DFT results

La3Pd4Zn4 in C2/m
functional: r²SCAN
electronic DOS in a window of about ±0.4 eV centered on the Fermi energy: 0.520 states/eV per atom

TaTi3C in #12, neutral missing Ti atom (13-fold site), 30-atom cell
functional: HSE
electronic DOS in a window of about ±0.4 eV centered on the Fermi energy: 0.621 states/eV per atom

ZrSi2 in #15, Sn-on-Zr substitution, 1 in 10
functional: GGA-PBEsol
electronic DOS in a window of about ±0.4 eV centered on the Fermi energy: 0.259 states/eV per atom

MgIrP in Pnma, neutral H interstitial, 24-atom cell
functional: GGA-PBEsol
electronic DOS in a window of about ±0.4 eV centered on the Fermi energy: 0.340 states/eV per atom

NbCo3 in P3m1
functional: r²SCAN
remark: not the ground state
electronic DOS in a window of about ±0.4 eV centered on the Fermi energy: 1.134 states/eV per atom
spin polarization ratio near the Fermi energy: -32.11 %
maximum site-projected spin moment: 1.798 μ_B

Sn4Ge5Si7 in Cm, neutral Ge-on-Si antisite (site 3 of 7), 32-atom cell
functional: HSE
electronic DOS in a window of about ±0.4 eV centered on the Fermi energy: 0.026 states/eV per atom

Ni5Pd3PtFe3 in #6, neutral antisite Ni on the Pd sublattice (next to 4 Fe, 3 Ni, 3 Pd and 2 Pt), 24-atom cell
functional: MGGAC
electronic DOS in a window of about ±0.4 eV centered on the Fermi energy: 0.632 states/eV per atom
spin polarization ratio near the Fermi energy: -57.03 %
net spin magnetization integrated over the cell: 31.03 μ_B
maximum site-projected spin moment: 3.422 μ_B

Al8C3N4 in #166, Ag-on-Al substitution (next to 3 C), 1 in 24
functional: v2-sregTM
electronic DOS in a window of about ±0.4 eV centered on the Fermi energy: 0.114 states/eV per atom

Pt2Zr2Se7Te in #156, Ta-on-Zr substitution (site 1 of 2), 1 in 6
functional: OFR2
electronic DOS in a window of about ±0.4 eV centered on the Fermi energy: 0.261 states/eV per atom

MgRh2 in Fd-3m, Ir substituting for Rh, 1 in 16
functional: WC
electronic DOS in a window of about ±0.4 eV centered on the Fermi energy: 1.046 states/eV per atom

GaMnV in #107, neutral missing vanadium atom, 27-atom cell
functional: HISS
electronic DOS in a window of about ±0.4 eV centered on the Fermi energy: 0.372 states/eV per atom

D022 TaPd3 in I4/mmm, Lu substituting for Pd (site 1 of 2), 1 in 27
functional: TM
electronic DOS in a window of about ±0.4 eV centered on the Fermi energy: 0.458 states/eV per atom

Cu5Pt2Ge in #55
functional: HISS
electronic DOS in a window of about ±0.4 eV centered on the Fermi energy: 0.238 states/eV per atom

Rh5ZrP in #123, neutral missing Rh atom (12-fold site), 28-atom cell
functional: GGA-PBEsol
electronic DOS in a window of about ±0.4 eV centered on the Fermi energy: 0.810 states/eV per atom

Ga3In3N4As2 in #8, neutral antisite In on the Ga sublattice (next to 4 N), 36-atom cell
functional: vdW-DF2
electronic DOS in a window of about ±0.4 eV centered on the Fermi energy: 0.083 states/eV per atom

Al3AgSc4 in #47, neutral antisite Al on the Sc sublattice (next to 8 Al), 32-atom cell
functional: GGA-PBEsol
electronic DOS in a window of about ±0.4 eV centered on the Fermi energy: 0.669 states/eV per atom